Simulation summary

* monoclinic boron carbide [Cm], K interstitial defect (K(i)): DFT (r2SCAN) (remark: this charge state isn't settled; may be far off, from a poor partition) QTAIM charge of the K atom with the defect in the -1 charge state 0.60 e, QTAIM charge of the K atom with the defect in the -2 charge state 0.60 e
* the gas-phase protolysis GeCl4 + CH3C(O)OH → GeCl3OC(CH3)(O) + HCl: r²SCAN-D4//ωB97X-D3(BJ) ΔH of reaction at 298 K 28.2 kJ mol⁻¹
* amorphous In-Ga-Zn oxide (In:Ga:Zn = 1:2:1), Ga atom (bonded to 5 O; 3.38 Å from the defect) at interstitial H (charge -1; as H on metal; nearest metals Zn at 1.7 Å, Ga at 1.9 Å, Zn at 2.4 Å, Ga at 2.5 Å and In at 3.4 Å): DFT (r2SCAN) (remark: such values missed their lab check; a learned potential made the glass; usually not the lowest form at this charge) ⁷¹Ga NMR quadrupolar coupling parameter C_Q 17.2 MHz, electric-field-gradient (EFG) asymmetry η 0.63
* amorphous oxide with a metal composition of In:Ga:Zn = 3:1:1, O atom (bonded to 1 In, 1 Ga and 2 Zn; 2.92 Å from the defect) at interstitial H (charge -1; as H on metal; nearest metals In at 1.9 Å, In at 2.2 Å, Ga at 2.8 Å, Zn at 2.9 Å and In at 2.9 Å): LAK on r²SCAN geometries (remark: such values missed their lab check; a learned potential made the glass; usually not the lowest form at this charge) C_Q (e²qQ/h) of ¹⁷O -2.96 MHz
* hexagonal boron nitride, C–C complex (CB–CB), at the measured lattice, charge +1, spin 1/2, about C2v symmetry, nucleus: B with 3 N at 1.43 to 1.46 Å, 2.46 Å from the atom with the most spin: DD-PBE0 on HSE06 geometries a_iso(¹¹B) -3.50 MHz, ¹¹B anisotropic hyperfine constant b (A∥ = a + 2b) -0.71 MHz, boron-11 quadrupole coupling constant (QCC) 3.61 MHz, Voronoi spin population of the atom 0.003 electrons
* step AlCl2* + CuCl* → AlCl3* + Cu* on the η2-CuAl(001) surface terminated by Al/Cu (setting b < c < a): harmonic transition-state theory on RPBE//rev-vdW-DF2 (remark: the saddle is only one stage's, and another may be higher; DFT didn't follow the whole path) base-10 logarithm of the per-site forward rate constant in s⁻¹ at 200 °C and unit coverages 11.3, base-10 logarithm of the per-site forward rate constant in s⁻¹ at 300 °C and unit coverages 11.5, base-10 logarithm of the per-site forward rate constant in s⁻¹ at 400 °C and unit coverages 11.7, log10(k_rev/s⁻¹) at 300 °C, per site at unit coverages 10.6
* amorphous HfO2 with 6.7 OH per nm², surface Hf atom (bonded to 6 O and H, and to Si of the adsorbate; 1.6 Å below the adsorbate-free surface's top heavy atom) beside intact adsorbed SiH2, coverage 0.84 per nm²: r²SCAN ΔSCF on r²SCAN+rVV10 geometries (remark: its lab check passed, but had no case like this; one small patch, and a learned potential made the glass; at best metastable, as a reacted form is lower; a bond of the surface opens; less sure for a transition metal in a compound) EB(Hf 4f7/2) − EB(substrate Hf 4f7/2) -0.46 eV, ΔBE_initial(Hf 4f7/2) vs. substrate peak -0.28 eV, final-state (screening) contribution to the Hf 4f7/2 binding energy shift from the substrate line -0.18 eV
* Ir(C2H4)(acac)* → Ir(C2H4)* + acac* on Ir(100), acac: acetylacetonate: harmonic transition-state theory on rev-vdW-DF2 (remark: this method missed its lab check on barriers; the saddle is mainly another motion than the bond's breaking) log10 of the rate constant of the forward reaction in s⁻¹ at 200 °C 10.1, log10 of the rate constant of the forward reaction in s⁻¹ at 300 °C 10.5, log10 of the rate constant of the forward reaction in s⁻¹ at 400 °C 10.9, log10(k_rev/s⁻¹) at 300 °C, per site at unit coverages 8.8
* interstitial Cl in amorphous In-Ga-Zn oxide (In:Ga:Zn = 1:4:1), charge -1, as a chloride ion, with Cl bonded to Zn at 2.50 Å, In at 2.60 Å, Zn at 2.66 Å: DFT (r2SCAN) (remark: a learned potential made the glass) highest harmonic vibrational frequency of the defect atoms (host fixed) 272 cm-1, net Bader charge of that chlorine atom -0.70 e
* layered hexagonal (held flat) AlN with Mg on 16.7% of the cation sites and Zr on 16.7% of the cation sites, clamped to the wurtzite phase's (0001) plane at +1% biaxial strain, one quasi-random Al32Mg8Zr8N48 cell: DFT (r2SCAN) (remark: not checked against measurements) cell parameter a 3.279 angstrom, cell parameter c 4.506 angstrom
* the aqueous oxidation of the Si-Ge bond of Si(GeH3)(OH)2-GeH3 (a cluster model of SiGe) by H2O2, 6 further explicit waters, etchant at 1 mol/L, multistep oxidation: ωB97M-V/C-PCM//B3LYP-D4 (remark: this method missed its lab check) Gibbs energy change ΔG for forming the prereaction complex from the separated reactants at 25 °C 13.8 kJ mol⁻¹, G_rel of the Si–O bond-forming, H-transfer transition state TS1 (25 °C, zero at separated reactants) 72.1 kJ mol⁻¹, ΔGIM relative to the sum of the isolated reactants (adduct intermediate, T = 25 °C) 73.1 kJ mol⁻¹, free energy of the second TS referenced to infinitely separated reactants (Ge–O forms, Si–Ge breaks, O–O breaks, 2 H transfers) at 25 °C 90.8 kJ mol⁻¹, product-complex free energy at 25 °C, referenced to the free reactants -451.7 kJ mol⁻¹
* W [Pm-3n], Br migration by the interstitial mechanism: PBEsol on rescaled r²SCAN geometries (remark: not checked against measurements; the small cell strains the saddle, raising its energy) migration barrier for 3D diffusion without ZPE correction 0.80 eV, 3D diffusion barrier with r2SCAN zero-point correction 0.78 eV